DFT results

Formula; Space group; System; Functional; Distance between the Li-F neighbours that the load stretches most (at 12.5% tensile strain) [Å]; Distance between the Li-F neighbours that the load stretches most (at 15% tensile strain) [Å]
lithium fluoride (LiF); Fm-3m; stretched along [111], otherwise unconstrained; r2SCAN; 2.069; 2.087